First-principles data

Calculations on HgI$_{2}$(001) [P4$_{2}$/nmc]/WSe$_{2}$(0001) [P6$_{3}$/mmc] with r2SCAN+rVV10 with HSE06 band edges yield a valence offset (film less substrate) of -1.10 eV and a conduction offset (film less substrate) of -0.749 eV. Calculations on the NbSe$_{2}$–1L MoSe$_{2}$ interface with r2SCAN+rVV10 yield a unrelaxed work of separation of 0.309 J/m², a spacing of 3.40 Å, a work function of the contact of 5.81 eV and a change of vacuum level on adding the sheet of -0.337 eV. With r2SCAN+rVV10 with HSE06 band edges, we obtain for P63/mmc TaS2(0001) on Fm-3m CeO2(111) (remark: this method failed a lab check: a barrier's change between two metals on one substrate) an electron barrier of 2.25 eV and a hole barrier of 1.23 eV. With DFT-r2SCAN, we obtain for trigonal tungsten aluminum silicide WAlSi [P3$_{2}$12] a bulk modulus of 206 GPa. With r2SCAN+rVV10 with HSE06 band edges, we obtain for the In(001) [I4/mmm]/BaS(100) [Fm-3m] interface, coincidence cell 2 (remark: this method failed a lab check: a barrier's change between two metals on one substrate) an electron barrier of 0.411 eV and a hole barrier of 2.65 eV. Calculations on the NbBO$_{4}$(100) [I4$_{1}$/amd]/CuInS$_{2}$(101) [I-42d] interface with r2SCAN+rVV10 yield a work of separation of 0.547 J/m², a shortest distance across of 2.19 Å and an interface dipole of -0.0227 eV. With r2SCAN+rVV10 with HSE06 band edges, we obtain for the TiO(201) [C2/m]/Bi$_{2}$O$_{2}$Te(103) [I4/mmm] interface (remark: this method failed a lab check: a barrier's change between two metals on one substrate) a hole barrier of 0.340 eV. With a dielectric-dependent hybrid+SOC, we obtain for the SrZr$_{0.25}$Ti$_{0.75}$O$_{3}$/K$_{0.5}$Ag$_{0.5}$NbO$_{3}$ heterojunction (substrate: SrTiO$_{3}$(001)) (remark: this method failed a lab check: barrier for electrons) an electron barrier from the first layer into the second of -0.606 eV. Calculations on the ZnF$_{2}$(100) [P4$_{2}$/mnm]/InI(001) [Cmcm] interface, coincidence cell 3 with r2SCAN+rVV10 yield a work of separation of 0.457 J/m², a shortest distance across of 2.36 Å and an interface dipole of 1.11 eV. With r2SCAN+rVV10, we obtain for the Al(110) [Fm-3m]/LaYO$_{3}$(100) [Pnma] interface, coincidence cell 2 (remark: this method failed a lab check: work of separation) a work of separation of 1.32 J/m². Calculations on the GaSb/In$_{0.9375}$Al$_{0.0625}$As$_{0.875}$Sb$_{0.125}$ heterojunction (substrate: GaSb(001)) with HSE06+SOC yield an electron barrier from the first layer into the second of -0.792 eV, a hole barrier from the first layer into the second of 0.453 eV, a calculated first layer's gap of 0.589 eV and a calculated second layer's gap of 0.250 eV. Calculations on HfO$_{2}$(210) (polar orthorhombic hafnia type) covered by Pd(111) with r2SCAN+rVV10 with HSE06 band edges yield an electron barrier of 3.39 eV. Calculations on the Hf$_{5}$Te$_{4}$(110) [I4/m]/La$_{2}$O$_{2}$S(0001) [P-3m1] interface with r2SCAN+rVV10 with HSE06 band edges (remark: this method failed a lab check: a barrier's change between two metals on one substrate) yield an electron barrier of 0.613 eV and a hole barrier of 3.47 eV. With r2SCAN+rVV10 with HSE06 band edges, we obtain for Pmn21 Ag3PS4(010) on Fm-3m HgF2(111) a valence offset (film less substrate) of 1.98 eV and a conduction offset (film less substrate) of 1.79 eV. With r2SCAN+rVV10, we obtain for Pm-3m TiTc(110) on P4mm BaTiO3(100) (remark: this method failed a lab check: work of separation) a work of separation of 2.54 J/m². With r2SCAN+rVV10 with HSE06 band edges, we obtain for MoSe2 on MoTe2 (remark: this method failed a lab check: barrier for holes) a hole barrier from the lower sheet into the upper of 0.472 eV. With r2SCAN+rVV10, we obtain for the ZrIr$_{3}$(100) [Pm-3m]/Ti(10-11) [P6$_{3}$/mmc] interface a work of separation of 7.03 J/m², a shortest distance across of 2.41 Å and a contact potential of 1.09 eV. With DFT-r2SCAN, we obtain for tetragonal La$_{8}$Ge$_{5}$I [I-4] a net magnetic moment of 0.0 μB/atom. Calculations on Ba8Zr3Sb4O24 [Pm-3m] with DFT-r2SCAN yield a formation energy of -2.9 eV/atom. With r2SCAN+rVV10, we obtain for the Ta$_{2}$Si(112) [I4/mcm]/Ru(0001) [P6$_{3}$/mmc] interface a work of separation of 4.87 J/m², a shortest distance across of 2.34 Å and a contact potential of -1.07 eV. Calculations on the NdMg$_{2}$(111) [Fd-3m]/TaBO$_{4}$(100) [I4$_{1}$/amd] interface with r2SCAN+rVV10 with HSE06 band edges (remark: this method failed a lab check: a barrier's change between two metals on one substrate; 4f levels left out) yield an electron barrier of 0.674 eV and a hole barrier of 4.62 eV. With r2SCAN+rVV10, we obtain for the ZrO$_{2}$(001) [P4$_{2}$/nmc]/MnF$_{2}$(100) [P4$_{2}$/mnm] interface, coincidence cell 2 a work of separation of 1.28 J/m², a shortest distance across of 1.98 Å and an interface dipole of 0.0517 eV. With r2SCAN+rVV10, we obtain for the Nb$_{5}$Se$_{4}$(110) [I4/m]/ZrO$_{2}$(110) [Fm-3m] interface (remark: this method failed a lab check: work of separation) a work of separation of 1.07 J/m². With r2SCAN+rVV10 with HSE06 band edges, we obtain for Zr$_{3}$GeO$_{8}$(001) [I-42m]/Lu$_{2}$O$_{3}$(100) [Ia-3] a valence offset (film less substrate) of -0.951 eV and a conduction offset (film less substrate) of -0.951 eV. With r2SCAN+rVV10, we obtain for the NbS$_{2}$–1L phosphorene interface a unrelaxed work of separation of 0.348 J/m², a spacing of 3.28 Å, a work function of the contact of 6.26 eV and a change of vacuum level on adding the sheet of -0.952 eV. Calculations on GaP(110) [F-43m]/Sr$_{2}$Ta$_{2}$O$_{7}$(010) [Cmcm] with r2SCAN+rVV10 with HSE06 band edges yield a valence offset (film less substrate) of 3.26 eV and a conduction offset (film less substrate) of 1.11 eV. With DFT-r2SCAN, we obtain for Y4Rh9Si5 [R-3m] a formation energy of -1.1 eV/atom. With r2SCAN+rVV10, we obtain for the AlP(110) [F-43m]/YSF(0001) [P6$_{3}$/mmc] interface, coincidence cell 3 a work of separation of 0.990 J/m², a shortest distance across of 1.78 Å and an interface dipole of -0.454 eV. With r2SCAN+rVV10, we obtain for the Cu(111) [Fm-3m]/BaZrO$_{3}$(100) [Pm-3m] interface a shortest distance across of 2.19 Å and an interface dipole of 1.76 eV. With r2SCAN+rVV10, we obtain for the XeF$_{3}$(10-1) [P2$_{1}$/c]/Ge$_{4}$As$_{2}$Te$_{7}$(0001) [R-3m] interface a work of separation of 1.00 J/m², a shortest distance across of 1.78 Å and an interface dipole of 0.676 eV. Calculations on the WC(10-10) [P-6m2]/FeCo(110) [Pm-3m] interface with r2SCAN+rVV10 yield a work of separation of 4.97 J/m², a shortest distance across of 1.88 Å and a contact potential of 0.387 eV. With DFT-r2SCAN, we obtain for Cd$_{2}$SeTe(001) contacted by Lu an interface energy of -2.14 J/m².